formula	space group	method	volume [Å³/atom]
C2 Ga1 Ti4	Cmcm	r2SCAN	13.0
F4 Mn3 O2	P4_2/mnm	r2SCAN	11.7
Cu13Al3	Amm2	r2SCAN	12.0
Ba1 Fe4 Mn2 O11	Cc	r²SCAN+U	10.9
Na3 Se3 Ti1	C2/m	r²SCAN+rVV10	25.3
Cu1 Ga1 Mn1	P6_3/mmc	r2SCAN	13.8
Eu1 Gd2 S4	I-42d	r2SCAN	21.9
SrTiN2	P4/nmm	r²SCAN+rVV10	14.4